Computed values

| compound | symmetry | system | functional | remark | result |
|---|---|---|---|---|---|
| monoclinic Pb₃ZnSn₂S₆ | C2/m, No. 12 | - | SevenNet-l3i5 (machine-learned potential) | - | formation energy -0.49 eV/atom |
| rhombohedral SrCaCuGa | R3m, No. 160 | - | DFT-r2SCAN | - | computed band gap 0.00 eV |
| orthorhombic Zr₂AgAl | Pmmm, No. 47 | - | DFT (LDA) | - | density of states within about 0.2 eV of the Fermi level 0.863 states/eV per atom; mean Fermi velocity 4.032 10⁵ m/s |
| zinc-blende SiGe | F-43m | +0.5% uniaxial strain along [110] | DFT-PBEsol | - | volume 21.3 Å³/atom |
| V2MoRu | P4/mmm | - | RPA@r²SCAN | - | formation energy -0.29 eV/atom |
| cubic Ca₂ZrMnO₆ | Fm3̄m, No. 225 | - | DFT-PBEsol | not the ground state; doubtful | mean electron effective mass 0.63 m_e |
| Ti4Ag | I4/mmm | - | DFT-HSE06 | - | formation energy 0.03 eV/atom |
| rhombohedral ScLiSe₂ | R3m, No. 160 | - | optB88-vdW | - | lowest optical phonon at the zone centre (negative if imaginary) 93.93 cm⁻¹ |